crystal & space group & case & theory & result \\
\hline
CsRbCa$_2$Bi$_2$ & P4mm, tetragonal & - & DFT-r2SCAN & electron band mass 0.19 m0 \\
NaLa2TaO6 & P21/c & -1.6% biaxial strain in the (010) plane & DFT-r2SCAN & softest optical mode frequency at q = 0 (negative if unstable) 65.31 cm⁻¹; average high-frequency dielectric constant 4.219; directionally averaged long-wavelength refractive index 2.054 \\